Computed values

According to r2SCAN, an O atom (bonded to 1 In, 1 Ga and 1 Zn at 1.83 to 2.10 Å) in amorphous InGaZnO4 (cooled at 3 K/ps) (defect-free, quenched sample 7) (remark: such values missed their lab check; a learned potential made the glass) has a nuclear quadrupole coupling constant C_Q of ¹⁷O of 4.83 MHz and an EFG asymmetry parameter η of 0.27.

According to HSE06-D3(BJ)//r²SCAN+rVV10 with a ωB97M-V cluster correction, the etch step (*O)3Si(CH3) + HF(g) + HF(g) → (*O)3SiF + CH4(g) + HF(g) (HF replacing CH3, with a second HF as the proton's relay) on SiO2 (amorphous, Si-CH3 coverage 4.1 nm⁻²) (at the silicon atom originally bound to oxygen at 1.61, 1.64 and 1.66 Å and to carbon at 1.84 Å, with the 1.84 Å bond being cleaved, 1.45 nm² slab model) (remark: not checked against measurements; one patch of a glass that a learned potential made; one site of one small amorphous model) has a combined adsorption energy E_ads of both molecules in the pre-reaction complex (negative if favourable) of -0.85 eV.